Computed values

Calculations on the (011) face of Ca2LaMg4Ge4 (space group Immm) with r²SCAN yield an electron work function of 2.40 eV.
With r²SCAN, we obtain for the (110) face of K2NiP (space group Cmcm) an electron work function of 2.48 eV.
With r²SCAN+rVV10, we obtain for the (110) face of Zr2MoTc (space group Fm-3m) an electron work function of 4.37 eV.
Calculations on the (101) face of AcGaSi (space group Cmcm) with r²SCAN yield an electron work function of 3.58 eV.
With r²SCAN, we obtain for the (015) surface of Zr3Cu4Ge4 (space group Immm) an electron work function of 4.20 eV.
With r²SCAN+rVV10, we obtain for the (100) face of BaAuGe3 (space group I4mm) an electron work function of 3.68 eV.
With r²SCAN, we obtain for the (10-14) face of La2NSe (space group R-3m) an electron work function of 2.06 eV.
Calculations on the (10-11) face of Ta6C2N (space group P-31m) with r²SCAN yield an electron work function of 3.35 eV.